Calculated properties

According to HSEsol, a (100)-oriented surface of In₂TeS in Pmn2₁ (4.3 Å thick film) has a CBM depth below vacuum of 4.3 eV.

According to GGA-PBE, a (110)-oriented surface of chalcopyrite CuGaS₂ (11.3 Å thick film) has a CBM depth below vacuum of 3.9 eV.

According to r2SCAN+rVV10, a two-dimensional crystal of 1T-SnSSe (4-layer) (remark: doubtful) has a CBM depth below vacuum of 5.9 eV.

At the GGA-PBE level, a (112̄0)-oriented surface of InAl₂N₃ in P3m1 (8.1 Å thick film) shows a CBM depth below vacuum of 4.1 eV.

According to GGA-PBE, substitutional S on the Br site (SBr) in a sheet of LiO₄Br (substitution level 1/4) has a CBM depth below vacuum of 7.9 eV.

According to GGA-PBEsol, a (100)-oriented surface of KLi₂PS₄ in I4̄2m (13.0 Å thick film) has a CBM depth below vacuum of 3.2 eV.

At the GGA-PBE level, a (010)-oriented surface of Ca₂SnO₄ in Pbam (14.5 Å thick film) shows a CBM depth below vacuum of 2.3 eV.

At the GGA-PBE level, a (110)-oriented surface of thortveitite (Sc₂Si₂O₇) in C2/m (15.4 Å thick film) shows a CBM depth below vacuum of 3.2 eV.

At the GGA-PBE level, a two-dimensional crystal of WSeTe in P6₃mc (1-layer-thick film) (remark: doubtful) shows a CBM depth below vacuum of 3.8 eV.

According to PBE+D3, a (112̄0)-oriented surface of Ga₂AlP₂Sb in P3m1 (6.0 Å thick film) has a CBM depth below vacuum of 4.8 eV.

At the revTPSS level, a (110)-oriented surface of CuBS₂ in I4̄2d (7.0 Å thick film) shows a CBM depth below vacuum of 3.9 eV.

At the rev-vdW-DF2 level, a sheet of Sn2SSe in Pmc21 (1 layer) shows a CBM depth below vacuum of 3.4 eV.